First-principles data

An O atom (bonded to 1 In and 2 Ga; 2.61 Å from the defect) at interstitial H (charge -1; as a hydroxyl; nearest metals Ga at 2.3 Å, In at 2.4 Å, Ga at 2.4 Å, Ga at 2.6 Å and In at 3.0 Å) in am-InGaZnO4 was studied in LAK on r2SCAN geometries (remark: such values missed their lab check; a learned potential made the glass; metals trap two of the electrons, and in HSE06 such forms are almost never as stable as charge +1; includes a lasting rearrangement of the glass), where its NQCC C_Q for ¹⁷O equals 4.36 MHz.